DFT-HSE06 run on cubic aluminum antimonide, (110) face, 4.4 Å thick finished: EA = 3.5 eV; vs experiment: electron affinity = 3.65 eV (single crystal, (110) face, photoelectric threshold minus gap)
DFT-r2SCAN run on rhombohedral RbYS2 (rubidium yttrium sulfide) (space group R-3m, #166), (11-20) face, 4.1 Å thick finished: EA = 1.9 eV
DFT-PBEsol run on monoclinic AlIn4As2Sb3 (space group Cm, #8), (010) face, 4.5 Å thick finished: EA = 3.7 eV
DFT-PBEsol run on hexagonal GaInO3, (10-10) face, 5.8 Å thick finished: EA = 5.0 eV
revPBE run on MgZnSe2, (11-20) film, about 8 Å thick, with Te for the outermost Se finished: EA = 3.3 eV
DFT-r2SCAN run on Mg3Zn2O5 (magnesium zinc oxide), (100) film, ≈13-Å-thick layer, film plane {211} in the underlying cubic frame, outermost Zn exchanged for Sn finished: EA = 4.3 eV
DFT-PBEsol run on monoclinic In2O3 (indium oxide) (space group C2/m, #12), (001) face, 13.2 Å thick finished: EA = 5.8 eV; vs experiment: In2O3 (Ia-3): electron affinity = 4.5 eV
rev-vdW-DF2 run on In2TeSe (space group R3m), sheet, 3 layers (remark: doubtful) finished: EA = 4.6 eV
DFT-PBEsol run on tetragonal K2MnF4 (potassium tetrafluoromanganate(II)) (space group I4/mmm, #139), (001) face, 19.7 Å thick finished: EA = 1.1 eV
DFT-PBE run on monoclinic YScAlN3 (yttrium scandium aluminum nitride) (space group C2/m, #12), (100) face, 14.4 Å thick finished: EA = 2.4 eV
DFT (LDA) run on hexagonal BN (boron nitride) (space group P-6m2, #187), sheet, 1-layer finished: EA = 1.5 eV; vs experiment: BN (cubic, F-43m): electron affinity = -0.3 eV
PBE+D3(BJ) run on theta-alumina (space group C2/m, #12), (110) face, 5.7 Å thick finished: EA = 3.2 eV; vs experiment: Al2O3 (phase not stated): electron affinity = 1.92 eV
HSE06@PBE run on Al2InGaSe4 (aluminum indium gallium selenide), neutral vacancy on the selenium sublattice (next to 2 Al and 1 Ga) in a sheet, 32 atoms per supercell (remark: doubtful) finished: EA = 4.3 eV
HSE06@PBE run on trigonal Pb6S5Se (space group P-3m1, #164), (10-10) face, 7.3 Å thick finished: EA = 4.0 eV
rev-vdW-DF2 run on monoclinic SnSSe (space group C2/m, #12), sheet, 1-layer finished: EA = 5.5 eV
DFT-PBEsol run on orthorhombic SnGeO4 (space group Cmmm, #65), (010) face, 6.6 Å thick finished: EA = 6.5 eV
vdW-DF-cx run on rhombohedral InSbSe3 (space group R3m, #160), sheet, 1-layer (remark: doubtful) finished: EA = 4.7 eV
DFT-PBE run on In2Al3AsSb4 (space group R3m), (11-20) surface, 4.4 Å film finished: EA = 3.7 eV
PBE+D3(BJ) run on γ-indium sulfide, sheet, 3-layer stack finished: EA = 6.0 eV
DFT (LDA) run on orthorhombic TiZrN2I2 (space group Pmm2, #25), sheet, 1-layer (remark: doubtful) finished: EA = 5.3 eV
DFT (LDA) run on monoclinic Mo2S3Se (space group C2/m, #12), sheet, 2-layer stack finished: EA = 4.3 eV
DFT-PBEsol run on monoclinic In3PAsSb (space group Cm, #8), (010) face, 8.7 Å thick finished: EA = 3.9 eV
DFT (LDA) run on BaBiO2Cl (space group Cmcm), (100) surface, 5.8 Å film finished: EA = 4.0 eV
HSE06@PBE run on tetragonal ZnO (zinc oxide) (space group P42/mnm, #136), (100) face, 5.5 Å thick finished: EA = 3.6 eV; vs experiment: ZnO (P63mc): electron affinity = 4.4 eV
rSCAN run on GaAlN2 (space group P4/mmm), (110) surface, 6.2 Å film finished: EA = 3.5 eV
HSE06@PBE run on tetragonal Tl2AlInSe4 (thallium aluminum indium selenide) (space group I-42m, #121), (100) face, 8.0 Å thick finished: EA = 4.7 eV
DFT-PBE run on Cd2ZnSeTe2 (space group Imm2), (010) surface, 10.9 Å film finished: EA = 3.9 eV
SCAN run on trigonal InGaAlSb3 (indium gallium aluminum antimonide) (space group P3m1, #156), (11-20) face, 6.6 Å thick finished: EA = 4.7 eV
DFT-PBE run on Y2CSe, (11-20) film, about 7 Å thick (on the ordered crystal's own axes), with S for the outermost Se finished: EA = 2.4 eV
PBE+D3 run on monoclinic Zn3MgS3Se (space group Cm, #8), (010) face, 3.9 Å thick finished: EA = 2.8 eV
DFT-PBEsol run on monoclinic BiSb3Te6 (space group Cm, #8), (010) face, 4.3 Å thick finished: EA = 4.1 eV
DFT-PBE run on Bi2Sb2SeTe5 (space group Cm), (010) surface, 6.4 Å film finished: EA = 4.4 eV